Computed values

According to PBEsol, a random distribution of S on the Ir sublattice of iridium (Fm-3m) (5.8 defects per 100 lattice sites) (remark: not fully relaxed) has a typical nearest-neighbor distance d(S–S) of 3.44 Å, a typical dNN(S→Ir) of 2.33 Å and a typical nearest-neighbor distance d(Ir–Ir) of 2.68 Å.

According to PBEsol, a random distribution of S on the Si sublattice of titanium disilicide (Fddd) (Si-site fraction 9%, overall site fraction 6.2/100) has a typical nearest-neighbor distance d(S–S) of 3.15 Å, a typical dNN(S→Ti) of 2.46 Å, a typical dNN(S→Si) of 2.56 Å, a typical nearest-neighbor distance d(Ti–Ti) of 3.11 Å, a typical dNN(Ti→Si) of 2.52 Å and a typical nearest-neighbor distance d(Si–Si) of 2.48 Å.